First-principles data

Q: What does PET-OMat-S (machine-learned potential) give for Ba4AsBr5 (space group Immm)?
A: The V/N is 41.9 Å3/atom.

Task: estimate the optB88-vdW result for LiZnH3 (space group R-3c, No. 167).
Answer: V/N 9.9 Å3/atom

Task: estimate the r2SCAN+D3(BJ)+SOC result for Lu2S2Te (space group P-3m1, No. 164).
Answer: computed lowest direct band-gap energy E_dir 2.382 eV

Q: What does hybrid DFT (HSE06) give for Ag2TeBr4I2 (space group I4/m, No. 87) (on the lattice of K2TeBr4I2)?
A: The avg. NN distance r_NN is 2.902 Å and the average distance from the Ag site to its 8 nearest neighbors is 3.627 Å.

Q: What does MACE-MPA-0 (machine-learned potential) give for Nb4Ru2Mo3 (space group P-3m1, No. 164)?
A: The bulk modulus is 267 GPa.

Task: estimate the hybrid DFT (HSE06) result for Zr3Ti3Sn2Si (space group P-62m, No. 189).
Answer: DOS within ~0.2 eV of E_F 0.320 states/eV per atom

Q: What does DFT (r2SCAN) give for ordered In0.5Ga0.5Te0.5S2.5 (space group P1, No. 1) (remark: without LO-TO splitting)?
A: The highest phonon wavenumber at q = 0 (without LO–TO splitting) is 387 cm-1.

Task: estimate the DFT (r2SCAN) result for BaSiF6 (space group Fm-3m, No. 225) (+4.5% biaxial strain in the (001) plane, other dimensions held).
Answer: average of the two in-plane principal stresses (tension taken as positive) 3.965 GPa

Task: estimate the PET-OMat-S (machine-learned potential) result for RhPdO2 (space group R-3m, No. 166) (-3% uniaxial strain along [11-20]).
Answer: V/N 12.2 Å3/atom

Task: estimate the vdW-DF-C09 result for HfSnS4 (space group P3m1) (-0.75% biaxial strain in the (0001) plane).
Answer: computed energy gap 0.90 eV

Q: What does DFT (PBEsol) give for Ba2SrIn4O9 (space group R32, No. 155)?
A: The G_VRH is 41.39 GPa, the E_Hill is 111.0 GPa, the second-order elastic constant C11 is 196.4 GPa, the second-order elastic constant C12 is 97.15 GPa, the second-order elastic constant C13 is 60.30 GPa and the second-order elastic constant C33 is 214.8 GPa.

Q: What does TM give for epsilon-Au3In (-3% uniaxial strain along [001])?
A: The computed energy gap is 0.00 eV.